Computed values

Compound; Space group; Case; Method; Remark; Result
MoS2 (2H, freestanding monolayer, 2% biaxial compression) with O in place of one S atom; -; -; rev-vdW-DF2; not checked against measurements; neutral formation energy with elemental references O2 gas and α-sulfur -1.61 eV
HBr(ads) on N-precovered Mo(110) with an N areal density of 8.0 × 10^14 cm⁻²; -; A = 1.12 nm²; rev-vdW-DF2; this method missed its lab check on clean surfaces; Ead (negative = bound) -0.29 eV
wurtzite GaN; P63mc; vacancy of Ga next to interstitial F, in its lowest form at each charge; DFT-r2SCAN; not checked against measurements; "lowest principal value of the force dipole tensor at defect charge q = -2, Fermi level at the top of the valence band (positive when it dilates the crystal) 7.1 eV; elastic dipole tensor, middle principal component, q = -2, EF at VBM, positive if the defect expands the lattice 9.0 eV; maximum principal elastic dipole, charge -2, EF − E_VBM = 0 (positive for expansion) 13.1 eV"
gaseous CoCl; -; name: cobalt monochloride; binary-encounter-Bethe (BEB) theory on Hartree-Fock orbitals with an ωB97M-V threshold; "not checked against measurements; its ionization threshold is unsure; Hartree-Fock's electronic state may differ from DFT's"; "total electron-impact ionization cross section Q_ion(10 eV) 0.177 Å²; total electron-impact ionization cross section Q_ion(12 eV) 0.508 Å²; total electron-impact ionization cross section Q_ion(15 eV) 1.56 Å²; total electron-impact ionization cross section Q_ion(20 eV) 3.09 Å²; total electron-impact ionization cross section Q_ion(30 eV) 4.97 Å²; total electron-impact ionization cross section Q_ion(50 eV) 6.37 Å²"
reaction Ir(EtCp)(chd)* → Ir(cyclo[C(CHCH3)CHCHCHCH])(chd)* + H* on Ir(211) precovered with 7.7 O per nm²; -; 1.82 nm² cell, chd: 1,3-cyclohexadiene; optB88-vdW//rev-vdW-DF2; "the same calculation in rev-vdW-DF2 missed its lab check on clean surfaces' barriers; DFT didn't follow the whole path; it binds differently on the clean surface; the clean surface's value is doubtful"; ΔΔE_TS (covered − clean, each vs. gas phase) 3.31 eV
monoclinic HfO2; P21/c; La on Hf's site; DFT-r2SCAN; -; "Bader charge of the La atom in charge state +1 2.14 e; Bader charge of the La atom in charge state -1 2.13 e"
gas-phase DEA process e⁻ + As(SiH3) → As + SiH3⁻; -; -; PBE0-D3(BJ)//ωB97X-D3(BJ); not checked against measurements; 0 K thermochemical threshold energy 1.15 eV
pristine rhodium (111) substrate; -; Cl atom (bonded to 3 Rh of the surface) of the adsorbed product of the step HfCl4 → HfCl3* + Cl*, surface concentration Γ = 1.01 nm⁻²; r2SCAN+rVV10; the product may have lower forms; "shortest Cl(adsorbate)–Rh(surface) bond length 2.43 Å; length of the longest bond from chlorine to surface rhodium 2.44 Å; vertical distance above the highest heavy atom of the adsorbate-free surface 1.9 Å"
amorphous SiO2 with 4.1 OH/nm²; -; "HfCl4 adsorbed on a full inhibitor layer of bis(dimethylamino)dimethylsilane (bound by SiMe2(NMe2)2 + H* → SiC4H12N* + C2H7N; 2.1 per nm²), less one molecule per cell,, supercell area of 1.45 nm²"; r2SCAN+rVV10; "one patch of a glass that a learned potential made; the reference layer relaxed to a lower form; the slab has a lower form"; "shortest Cl–H distance between the molecule and the surface (Cl in the molecule, H in the surface) 2.46 Å; nearest-neighbor distance from the molecule's Hf to inhibitor N 2.49 Å; shortest Hf–O distance between the molecule and the surface (Hf in the molecule, O in the surface) 2.26 Å; z(Hf, precursor) − z(top heavy atom, undisturbed layer) -0.7 Å; net charge of the adsorbed molecule by Bader charge analysis -0.10 e"
HfZrO4; Pc, #7; C-on-O substitution next to an O vacancy, polar orthorhombic phase, Hf and Zr in alternate (001) planes, charge -1, spin 1/2, on the O site with 1 Hf and 2 Zr at a mean 2.11 Å and the O site with 2 Hf and 2 Zr at a mean 2.19 Å, about C1 symmetry, nucleus: O with 2 Zr at 2.06 to 2.20 Å and 1 Hf at 2.09 Å, 3.73 Å from the atom with the most spin; DFT-HSE06; this charge is never the stable one; p-projected spin magnetization within the atom's PAW sphere 0.010 electrons
CH3-terminated Si(111) (one CH3 per top-layer Si); -; etch step (*Si)3Si(CH3) + H2O(g) → (*Si)2Si(CH3)(OH) + *SiH (H2O breaking the Si-Si back bond), in-plane cell area of 1.15 nm²; r2SCAN+rVV10; not checked against measurements; "E_ads of the reactant (negative if bound) -0.13 eV; E_rxn (product minus isolated reactants) 0.72 eV"
monoclinic (P21/c) ZrO2 with Y on 6.25% of the cation sites and compensating vacancies on 1.56% of the O sites; -; clamped to the polar phase's (111) plane at +2% biaxial strain, in its own lowest orientation, one quasi-random Zr30Y2O63 cell; HSE06 on r2SCAN+rVV10 geometries; not checked against measurements; "shift of the highest occupied level from its position in the polar Pca2_1 film, using anion alignment -0.20 eV; CBM position referenced to the CBM of the polar Pca21 film, using anion alignment 0.03 eV"
bulk YF3; Pnma; etch reaction YF3(s) + 2 Hacac(g) → YF(acac)2(g) + 2 HF(g); r2SCAN+rVV10; -; net reaction energy per atom removed 3.60 eV
perovskite SrTiO3 with 1 La for Sr and 1 Al for Ti in 4 formula units; -; lowest arrangement found, (001) film at -3% biaxial strain, space group P2, pseudocubic axes a ≤ b; PBEsol on r2SCAN+rVV10 geometries; "not checked against measurements; for one orientation of the dopants"; "a-axis Born effective charge averaged over the Sr atoms 2.57 e; mean strontium dynamical effective charge along the b axis 2.49 e; mean Sr Born charge Z* parallel to the c axis 2.68 e; a-axis Born effective charge averaged over the La atoms 4.09 e; mean lanthanum dynamical effective charge along the b axis 4.39 e; mean La Born charge Z* parallel to the c axis 4.41 e"
amorphous oxide with a metal composition of In:Ga:Zn = 5:1:6; -; "O atom (bonded to 3 In and 1 Ga; 3.99 Å from the defect) at interstitial H (charge -1; as H on metal; nearest metals Zn at 1.7 Å, Zn at 1.8 Å, In at 2.6 Å, In at 2.9 Å and Ga at 3.0 Å)"; LAK on r2SCAN geometries; "such values missed their lab check; a learned potential made the glass; usually not the lowest form at this charge"; C_Q(¹⁷O) -4.55 MHz
amorphous Al2O3 with 7.2 OH/nm²; -; "reaction PhSH → SPh* + H* (by S-H scission; PhSH = benzenethiol), supercell area of 1.11 nm²"; r2SCAN+rVV10; "one patch of a glass that a learned potential made; the slab has a lower form"; "d(H–O) of the new bond in the product 0.98 Å; d(S–Al) of the new bond in the product 2.28 Å"
1,2,4-triazole adsorbed on hydroxylated monoclinic ZrO2(-111), with 4.5 bridging OH per nm²; -; molecular adsorption, coverage 0.75 nm⁻²; HSE06-D3//r2SCAN+rVV10; not checked against measurements; energy of adsorption, negative when adsorption is favorable -1.50 eV
4H-SiC; P6_3mc, #186; As-on-Si substitution next to an O-on-C substitution, 4H polytype, charge +2, spin 1/2, on the hexagonal site of C and the quasi-cubic site of Si, about Cs symmetry, nucleus: C with 4 Si at 1.87 to 1.89 Å, 4.64 Å from the atom with the most spin; DD-PBE0 on HSE06 geometries; -; "¹³C isotropic hyperfine parameter a_iso 12.0 MHz; b(¹³C) (where A∥ = a + 2b) 2.48 MHz; Voronoi spin population of the atom 0.023 electrons"
gas-phase reaction Al(C2H5)2Cl → AlH(C2H5)Cl + C2H4; -; -; transition-state theory on ωB97M-V//PBE0-D3(BJ) with Lindemann falloff; this method missed its lab check on main-group rates; log10(k_uni/s⁻¹) at 300 °C, 100 Pa N2 buffer gas -0.1
gas-phase dissociative electron attachment e⁻ + n-C6H14 → CH3CHCH2CH2CH2CH3⁻ + H; -; parent molecule: hexane; r2SCAN-D4//ωB97X-D3(BJ); not checked against measurements; 0 K thermochemical threshold energy 4.18 eV
gaseous Al(NMe2)2⁻; -; anion of: bis(dimethylamido)aluminium; ωB97M-V//ωB97X-D3(BJ); -; ground-state spin multiplicity (2S + 1) 1
Ru(0001) surface under thermal ALD of Ru with RuCl4, O2 and H2 supplied in turn; -; doses: 10 Pa for 2 s then 100 Pa for 10 s then 100 Pa for 10 s, with 5 s purges; a mean-field microkinetic model on r2SCAN+rVV10//rev-vdW-DF2 (worse than guessing on published processes); "this model missed its lab check; the precursor may be bound too weakly, as this method favours another spin; unlimited, CVD-like growth from an endless supply of gas, with solid RuO2 favoured; the outcome rests on a by-product's vapour pressure, which is very unsure"; net number of Ru atoms deposited per unit area per cycle at 400 °C 3.3 atoms/nm²
Hf0.5Zr0.5O2 in the polar orthorhombic Pca2_1 structure with La replacing 3.12% and Sc replacing 3.12% of the cations, charge-balanced by vacancies on 1.56% of the O sites; -; fully relaxed at zero stress, one Hf15Zr15LaScO63 special quasirandom structure, uniform switching path that exchanges the polar and spacer layers; DFT-r2SCAN; "not checked against measurements; another path to the same state is lower"; polarization switching barrier 67.7 meV per formula unit
dissociation of an isolated IrF3 molecule into IrF2 and F⁻ upon capture of a free electron; -; -; ωB97M-V//ωB97X-D3(BJ); not checked against measurements; 0 K thermochemical threshold energy -0.35 eV